r²SCAN on r²SCAN+rVV10 geometries run on H-terminated Si(100)-(2×1) (one H per dimer atom), surface Si atom (bonded to H and Si, and to 2 O of the adsorbate; 1.2 Å above the adsorbate-free surface's top heavy atom) beside reacted RuO4 (split into O2Ru (on Si) and 2 × O (on Si)), coverage 0.85 per nm² (remark: other products may be lower) finished: Bader atomic charge q(Si) in the electronic ground state = 2.25 e, final-state partial charge on Si from Bader analysis, including the charge of the core hole = 1.71 e
DFT (r2SCAN) run on alpha-quartz SiO2 (P3221), Sn on Si's site next to interstitial O, charge 0 finished: Q_Si (Bader, single atom at r = 3.7 Å from the defect centre) = 3.22 e, Q_O (Bader, single atom at r = 3.7 Å from the defect centre) = -1.61 e, Q_Si (Bader, single atom at r = 4.0 Å from the defect centre) = 3.23 e, Q_O (Bader, single atom at r = 4.1 Å from the defect centre) = -1.62 e, Q_O (Bader, single atom at r = 4.4 Å from the defect centre) = -1.62 e
r²SCAN on r²SCAN+rVV10 geometries run on clean Si-Co-Si trilayer-terminated CoSi2(111), surface Si atom (bonded to H, 3 Co and 3 Si; level with the adsorbate-free surface's top heavy atom) beside reacted GeH4 (split into GeH2 (on Co and Si) and 2 × H (on Si)), coverage 0.91 per nm² (remark: other products may be lower) finished: Bader atomic charge q(Si) in the electronic ground state = 1.00 e, final-state partial charge on Si from Bader analysis, including the charge of the core hole = -0.05 e
r²SCAN on r²SCAN+rVV10 geometries run on bare NiSi(010), in the setting Pnma, whose b is the shortest axis, surface Si atom (bonded to 4 Ni and Si, and to F of the adsorbate; 0.1 Å above the adsorbate-free surface's top heavy atom; one of 2 alike) beside reacted WF6 (split into F5W (on Si) and F (on Si)), coverage 0.89 per nm² (remark: the thin slab distorts; the surface is metastable, as it has a lower form; other products may be lower) finished: Bader atomic charge q(Si) in the electronic ground state = 1.07 e, final-state partial charge on Si from Bader analysis, including the charge of the core hole = 0.43 e, highest minus lowest initial-state Si 2p3/2 core-level shift (CLS) among like atoms = 0.32 eV
r²SCAN on r²SCAN+rVV10 geometries run on bare (001) surface of C54-TiSi2, surface Si atom (bonded to 2 Si and 4 Ti, and to Pt of the adsorbate; level with the adsorbate-free surface's top heavy atom; one of 2 alike) beside reacted Pt(MeCp)Me3 (split into C3H9Pt (on Si and Ti) and C6H7 (on Ti)), coverage 0.64 per nm² (remark: the thin slab distorts; the surface is metastable, as it has a lower form; other products may be lower) finished: Bader atomic charge q(Si) in the electronic ground state = -0.23 e, final-state partial charge on Si from Bader analysis, including the charge of the core hole = -0.89 e, highest minus lowest initial-state Si 2p3/2 core-level shift (CLS) among like atoms = 0.26 eV
DFT (r2SCAN) run on 4H-silicon carbide, Si-site As (As_Si), 4H polytype, charge +1, on the Si site with 4 C at 1.88 to 1.89 Å, atom: Si with 4 C at 1.87 to 1.90 Å, 3.1 Å from the defect finished: ground-state q_Bader(Si) = 2.74 e, defect-induced change in the Bader charge on silicon = 0.00 e
r²SCAN on r²SCAN+rVV10 geometries run on NH2/NH-terminated β-Si3N4(0001) with 6.0 NH2 nm⁻² and 6.0 NH nm⁻², Si atom (in Cl4Si2; bonded to Cl and Si, and to 2 N of the surface) of the adsorbed product of the step N-H* + N-Si(SiCl3)Cl2* → (N)2Si(SiCl3)Cl* + HCl (earlier: Si2Cl6 binds at N-H and loses Cl as HCl; SiCl3 = trichlorosilyl), coverage 0.67 per nm² (remark: the product may have lower forms) finished: Bader atomic charge q(Si) in the electronic ground state = 2.24 e, final-state partial charge on Si from Bader analysis, including the charge of the core hole = 1.71 e, Bader electrons gained by the adsorbate upon core-hole creation (overestimates the charge transfer) = 0.59
r²SCAN on r²SCAN+rVV10 geometries run on bare α-Al2O3 (0001) substrate, Si atom (bonded to N and 3 C; one of 2 alike) of intact adsorbed SiMe3(NHSiMe3), coverage 0.73 per nm² finished: Bader atomic charge q(Si) in the electronic ground state = 2.84 e, final-state partial charge on Si from Bader analysis, including the charge of the core hole = 2.00 e, Bader electrons gained by the adsorbate upon core-hole creation (overestimates the charge transfer) = 0.08, highest minus lowest initial-state Si 2p3/2 core-level shift (CLS) among like atoms = 0.17 eV
r²SCAN on r²SCAN+rVV10 geometries run on (2×2)-O_fcc/Ir(111) at θ_O = 0.25, Si atom (bonded to H and 3 Cl, and to O and Ir of the surface) of intact adsorbed SiHCl3, coverage 0.98 per nm² (remark: partly dissociated, with a bond stretched by over 18%; at best metastable, as a reacted form is lower) finished: Bader atomic charge q(Si) in the electronic ground state = 2.60 e, final-state partial charge on Si from Bader analysis, including the charge of the core hole = 1.75 e, Bader electrons gained by the adsorbate upon core-hole creation (overestimates the charge transfer) = 1.07
DFT (r2SCAN) run on amorphous SiO2 layer between (110)-oriented tungsten electrodes with an additional 1.8 oxygen atoms per square nanometre, Si atom (bonded to 3 O at 1.66 to 1.78 Å and 1 W at 2.56 Å; 2.2 Å into the amorphous SiO2 from the electrode's outer plane) in a stack (remark: one small model of the interface; the stack has a lower, rebuilt form) finished: net atomic charge of Si from Bader analysis of the ground state = 2.06 e, screening charge (electrons gained) on the core-hole atom in bands within roughly 1 eV of EF = 0.02
r²SCAN on r²SCAN+rVV10 geometries run on amorphous InGaZnO4 with 6.9 OH per nm², Si atom (in SiH2; bonded to 2 H, and to 2 O of the surface) of the adsorbed product of the step O-H* + O-SiH3* → (O)2SiH2* + H2 (earlier: SiH3(NiPr2) binds at O-H and loses NiPr2 as HNiPr2), coverage 0.86 per nm² (remark: one small patch, and a learned potential made the glass; the surface is metastable, as it has a lower form; the product may have lower forms) finished: Bader atomic charge q(Si) in the electronic ground state = 2.95 e, final-state partial charge on Si from Bader analysis, including the charge of the core hole = 2.61 e, Bader electrons gained by the adsorbate upon core-hole creation (overestimates the charge transfer) = 0.46
DFT (r2SCAN) run on zinc-blende SiGe (F-43m), B on Ge's site next to a vacancy of Si, an ordered alloy, charge +1, atom: Si with 1 B at 2.03 Å and 3 Ge at 2.43 to 2.44 Å, 2.0 Å from the defect finished: ground-state q_Bader(Si) = 0.76 e, defect-induced change in the Bader charge on silicon = 0.41 e
DFT (r2SCAN) run on zinc blende gallium arsenide, As-site Si (Si_As), charge -1, atom: Si with 4 Ga at 2.37 to 2.38 Å, part of the defect finished: ground-state q_Bader(Si) = -0.09 e
r²SCAN on r²SCAN+rVV10 geometries run on OH-terminated m-HfO2(-111) (terminal OH: 2.3 nm⁻², bridging OH: 2.3 nm⁻²), Si atom (in C3H9Si; bonded to 3 C, and to O of the surface) of the adsorbed product of the step O-H* + SiMe3(NMe2) → O-SiMe3* + HNMe2, coverage 0.76 per nm² (remark: the product may have lower forms) finished: Bader atomic charge q(Si) in the electronic ground state = 2.90 e, final-state partial charge on Si from Bader analysis, including the charge of the core hole = 2.24 e, Bader electrons gained by the adsorbate upon core-hole creation (overestimates the charge transfer) = 0.23
r²SCAN on r²SCAN+rVV10 geometries run on clean (100) surface of TiN, Si atom (bonded to H and 3 Cl, and to N of the surface) of intact adsorbed SiHCl3, coverage 0.86 per nm² (remark: at best metastable, as a reacted form is lower) finished: Bader atomic charge q(Si) in the electronic ground state = 2.79 e, final-state partial charge on Si from Bader analysis, including the charge of the core hole = 1.79 e, Bader electrons gained by the adsorbate upon core-hole creation (overestimates the charge transfer) = 1.21
r²SCAN (VASP) run on cubic germanium (Fd-3m), Ge-site Si at the (111) ISF, charge 0 finished: Bader charge on Si at the site closest to the fault plane = 0.3 e, d_min(Si–Ge) at the site closest to the fault plane = 2.420 Å, Si off-site displacement (site nearest the fault plane) = 0.00 Å, Bader charge on Si in the bulk-like region far from the fault = 0.3 e, shortest nearest-neighbour distance d(Si–Ge) at a site remote from the fault = 2.419 Å, off-center displacement of Si far from the fault = 0.00 Å